Calculated properties

H-terminated Si(001)-(2×1) under +3.0% in-plane strain, reaction PH3(g) + H* → PH2* + H2(g) (exchange with a surface group; the two bonds swap partners) at a surface Si atom, surface cell area 2.51 nm² by r2SCAN+rVV10 => zero-point energy correction to the activation energy from the adsorbed state -0.10 eV, zero-point energy correction to the transition-state energy relative to the separated reactants -0.05 eV, ZPE shift of the initial-state adsorption energy (before reaction) 0.05 eV, zero-point correction to ΔE_rxn, from the separated reactants to the separated products -0.10 eV
amorphous SiO2 with a surface OH concentration of 4.1 per nm², reaction O-H* + O-Co(C5H5)* → (O)2Co* + CpH (later ligand exchange; following O-H* + CoCp2 → O-Co(C5H5)* + CpH; the grafted Co is bonded to one O and one OH of the surface), surface cell area 1.45 nm² by r2SCAN+rVV10 (remark: one patch of a glass that a learned potential made) => ZPVE correction to the activation barrier -0.15 eV, change in the reaction energy on including ZPE, with the products fully separated -0.06 eV
otherwise Cl-covered Si(001)-2×1, reaction Cl* + H* → HCl(g) (recombinative desorption) at the two atoms of one dimer (Ge-Cl and Ge-H), 2.36 nm² cell by r2SCAN+rVV10 => ZPVE correction to the activation barrier -0.07 eV, change in the reaction energy on including ZPE, with the products fully separated -0.07 eV